At the optB88-vdW on rev-vdW-DF2 geometries level, an ordered monolayer of the phosphonic acid C8H19O3P (R-PO(OH)2 → RPO3H* + ½ H2, R = octyl) on pristine Rh(111) (remark: not checked against measurements; a small difference, which magnifies errors) shows a differential reaction energy per molecule from 3.22 to 4.02 molecules/nm² (negative = favorable) of -2.7 eV and a differential reaction energy per molecule from 4.02 to 4.60 molecules/nm² (negative = favorable) of -2.4 eV.
According to harmonic transition-state theory on r²SCAN+rVV10//rev-vdW-DF2, SiH<sub>4</sub>* decomposition to SiH<sub>3</sub>* and H* on the (211) face of iridium carrying 1.6 acetylacetonate groups per square nanometer (1.82 nm² cell, acac: acetylacetonate) (remark: the same calculation in rev-vdW-DF2 missed its lab check on clean surfaces' barriers; the layer has a lower arrangement that the search missed; counts from the reactant's rearranged layer; the search may have missed a lower arrangement of the layer; the saddle is mainly another motion than the bond's breaking; further bonds break past the saddle) has a log10 γ (reaction probability per gas-phase collision with the surface, no blocking by the layer, 300 °C) of -3.9.
At the HSE06 level, a C<sub>Si</sub>-C<sub>Si</sub> pair in 3C-silicon carbide (3C structure, spin-1/2 center with net charge +1 and roughly Cs symmetry) shows a net spin magnetization summed over all C sites of 0.94 electrons and a net spin magnetization summed over all Si sites of 0.06 electrons.
At the r²SCAN+rVV10 level, the etch step (*Si)(*SiF)SiF2 + F(g) → (*SiF)SiF3 + *Si• (F• breaking the Si-Si back bond; once the site has reacted with 1 F2) on Si(110) with a monolayer of F (one on each outermost Si atom) (1.25 nm² surface cell) (remark: its k-points omit Γ, so the gap may be too wide) shows an E<sub>HOMO</sub> − E<sub>vac</sub> of the slab before reaction of -7.08 eV and a vacuum-referenced lowest unoccupied eigenvalue of the slab prior to the step of -5.07 eV.
At the HSE06 ΔSCF on r²SCAN+rVV10 geometries level, an N atom (in C6H18HfN3; bonded to 2 C and Hf) of the adsorbed product of the step Hf(NMe2)4 → Hf(NMe2)3* + NMe2* on bare (010)-oriented β-Ga<sub>2</sub>O<sub>3</sub> surface (θ = 0.73 nm⁻²) (remark: not checked against measurements; the surface is metastable, as it has a lower form; the product may have lower forms) shows a N 1s binding energy shift relative to N bonded to 2 C and one Hf in gas-phase TDMAH of 0.93 eV.
According to RPBE on rescaled rev-vdW-DF2 geometries, silicon interstitial in the subsurface region of θ-CuAl<sub>2</sub>(001) (Al-terminated) (Si areal density 1.4 nm⁻², energetically preferred site between 2.15 and 5 Å deep) (remark: the same calculation in rev-vdW-DF2 missed its lab check on pure metals; metastable, as a structure with a displaced host atom lies lower) has an absorption energy (Si taken from solid Si, negative if exothermic) of 1.72 eV and an energy difference ΔE with respect to Si at the surface adsorption site of 1.75 eV.
At the HSE06 (relaxed in HSE06) level, (N<sub>2</sub>)_i in amorphous In–Ga–Zn–O (In:Ga:Zn = 5:1:6) (at the edge of a void, where it stays intact as N<sub>2</sub> at net charge 0, one N attached to Zn at 2.49 Å and the other with no metal neighbor, electron chemical potential at the CBM, N<sub>2</sub> gas reservoir) (remark: a learned potential made the glass; not checked against measurements; without dispersion; one site in one model) shows an energy required to form the defect in charge state 0 of 0.91 eV.
At the ωB97M-V/SMD//B3LYP-D4 level, the reaction of H<sub>3</sub>O⁺(aq) with the Ga<sub>2</sub>O<sub>3</sub> model cluster Ga(OH)<sub>2</sub>(H<sub>2</sub>O)-OGa(OH)<sub>2</sub>(H<sub>2</sub>O) that hydrolyzes the Ga–O bond (reactants plus 3 explicit H2O, etchant conc. 1 M, hydrolysis route) (remark: this method missed its lab check; the change with temperature is unreliable; the metal has fewer neighbors than in many solids, so may react far more easily than its film; the metal may hold too few waters; ωB97M-V's barriers on metals are below measured ones; forms with a further bridge, which can be much lower, were left out) shows a ΔG‡(80 °C, largest rise from reactants or any earlier minimum) of 43.2 kJ/mol, a per-bond log10 TST rate (rate in s⁻¹) for 1 M etchant at T = 80 °C of 6.5, a ΔG‡(160 °C, largest rise from reactants or any earlier minimum) of 52.0 kJ/mol and a per-bond log10 TST rate (rate in s⁻¹) for 1 M etchant at T = 160 °C of 6.7.
At the r²SCAN+rVV10 level, a gain peak (mostly the O-H stretch of weakly hydrogen-bonded OH bonded to two Hf) in the infrared difference spectrum (after less before, reacting groups only, field normal to the surface, 20 cm-1 line width) of the step O-H* + MoO2Cl2 → O-MoO2Cl* + HCl on hydroxyl-covered monoclinic HfO<sub>2</sub>(001) with 7.6 bridged OH groups per nm² (cell area 1.1 nm²) (remark: not checked against measurements; the product may have lower forms) shows a ΔI<sub>IR</sub> gained per cell (equal-height single line) of 36 km/mol.
According to PBEsol, diffusion of the interstitial C along the coincidence interface of tetragonal MoSi2(110) with bcc Ta(110) (3:7 coincidence cell, rotation angle 24.7°, Ta strained by 1.4% and -3.1%) (remark: the same calculation in r2SCAN missed its lab check; an idealized interface; the defect probably lies lower away from the interface) has a migration barrier E<sub>m</sub>, [-111] direction of 1.43 eV, an in-plane diffusion barrier ⊥ [-111] of 1.43 eV, a minimum migration barrier over directions, relative to the bulk value of 1.03 eV and a migration barrier in the easiest direction minus the bulk's, plus the segregation energy of -3.66 eV.
According to r2SCAN, an O atom (bonded to 4 In; 3.10 Å from the defect) at an O vacancy holding one H (charge +1; as H on metal; the missing O was bonded to 4 In; nearest metals In at 1.9 Å, In at 2.1 Å, In at 2.4 Å, In at 2.6 Å and In at 3.3 Å) in non-crystalline In-Zn oxide of metal composition In:Zn = 2:1 (remark: such values missed their lab check; a learned potential made the glass) has an oxygen-17 quadrupolar coupling C_Q of 2.17 MHz and a η (EFG) of 0.48.
According to r2SCAN, B substituting for Si at the coincidence interface of tetragonal WSi2(110) with Ti-terminated TiN(111) (substituting for Si 0.5 Å from the interface plane, one solute atom per 0.71 nm², matched at 4:9 surface cells, rotated by 0.2°, TiN strained by 1.2% and 0.4%) (remark: not checked against measurements; an idealized interface, with no sites tried inside the TiN) has an E<sub>seg</sub> vs. substitutional solute in bulk WSi<sub>2</sub> (E<sub>seg</sub> < 0: segregation favored) of -0.37 eV.
At the PBEsol level, Mg/Sn co-substituted wurtzite GaN with cation-site fractions of 8.33% Mg and 8.33% Sn (zero external stress, single Ga<sub>40</sub>Mg<sub>4</sub>Sn<sub>4</sub>N<sub>48</sub> SQS cell, concerted ferroelectric switching via layered hexagonal geometry) (remark: not checked against measurements) shows a switching barrier E<sub>b</sub> of 383.8 meV per formula unit, a ΔE between final and initial polarization states, E<sub>final</sub> − E<sub>initial</sub>, with dopants kept on their original sites of 1.5 meV per formula unit and a spontaneous polarization P<sub>s</sub> (half the switched charge along c) of 129.3 μC/cm2.
At the optB86b-vdW on r²SCAN geometries level, the Hf<sub>Al</sub> defect in tetragonal Ru<sub>2</sub>Al<sub>3</sub> (I4/mmm) (most favorable crystallographically distinct site, rich conditions limited only by the pure elements or spontaneous vacancies, no other intermetallics or compounds included) (remark: not checked against measurements) shows a Hf impurity formation energy in the Ru-rich limit, referenced to bulk Hf of -1.50 eV and a Hf impurity formation energy in the Al-rich limit, referenced to bulk Hf of -0.38 eV.
According to r²SCAN with HSE06 band edges, the Bi<sub>Zn</sub> defect in zincblende zinc sulfide (F-43m) (using elemental reference phases for the atomic chemical potentials) (remark: not checked against measurements) has a formation energy (E<sub>F</sub> = E<sub>g</sub>/2) of 2.92 eV and a defect charge state q (E<sub>F</sub> at midgap) of 1 e.
According to r2SCAN, an O atom (bonded to 4 Zn; 2.84 Å from the defect) at an O vacancy holding one H (charge -1; as H on metal; the missing O was bonded to 2 In and 2 Zn; nearest metals Zn at 1.9 Å, In at 1.9 Å, Zn at 2.1 Å, In at 2.4 Å and Zn at 2.7 Å) in non-crystalline In-Zn oxide of metal composition In:Zn = 1:3 (remark: such values missed their lab check; a learned potential made the glass; it may ionize in a larger cell; metals trap two of the electrons, and in HSE06 such forms are almost never as stable as charge +1) has an oxygen-17 quadrupolar coupling C_Q of 4.22 MHz and a η (EFG) of 0.14.